anticotunnite magnesium germanide, +1.6% (001) biaxial strain by HSE06 → theoretical energy gap 0.00 eV; vs expt.: unstrained Mg2Ge (CaF2 type, Fm-3m): band gap 0.57 eV (indirect, optical)